Simulation summary

At the HSE06 level, Ce4Cu3PtIn2 (Amm2, no. 38) (remark: doubtful: it includes the strain energy of another functional's geometry) shows an energy of mixing ΔE_mix (reference states: Ce2Pt2In and Ce2Cu2In, both in space group P4/mbm) of -18.30 meV atom⁻¹.